Computed values

Crystal	Space group	Case	Theory	Remark	Result
monoclinic HfO2	P21/c	interstitial O, net spin 1 μB at charge +1 and 0 μB at charge 0	HISS	the host also self-traps holes; such values missed their lab check	vertical photoionization energy (hole release from charge +1) 3.28 eV
baddeleyite (ZrO2)	-	O-site S, O sublattice position coordinated by 3 Zr atoms, mean separation 2.09 Å, total spin magnetization 1 μB (charge state +5), 0 μB (charge state +4), metastable state of the +4 defect	DD-r2SCAN	it has rearranged away from the named sites; one charge is never the lowest (negative U); an unsure charge correction; the host also self-traps holes; such values missed their lab check	vertical photoionization energy (hole release from charge +5) 2.16 eV